Compound	Symmetry	Case	Method	Electron affinity [eV]	measured
rhombohedral As1 Bi1 Ga1 In1(11-20) surface	#160	11.0 Å thin film	DFT-PBE	3.85	-
AuGaSTe	R3m	(11-20) surface, 8.5 Å film	DFT-PBE	4.15	-
trigonal ordered Sn0.25Si0.75(11-20) surface	#156	H-terminated 4.0 Å slab	DFT-PBE	2.71	-
rhombohedral germanium telluride(11-20) surface	-	12.7 Å thin film	RPBE	3.97	GeTe (R3m): electron affinity = 4.2 eV (2e+20 carriers per cm³, from Al-Al2O3-GeTe junction, tunnelling)
rhombohedral In1 O3 Sc1(0001) surface	#148	14.4 Å thin film	DFT-PBEsol	3.32	-
rhombohedral sodium lutetium sulfide(11-20) surface	#166	7.6 Å thin film	PBE+D3	2.42	-
orthorhombic Al1 As3 Ga2(100) surface	#44	4.1 Å thin film	PBEsol+D3(BJ)	3.56	-
NaCdSb	Pnma	(010) surface, 7.1 Å film	DFT-PBEsol	3.71	-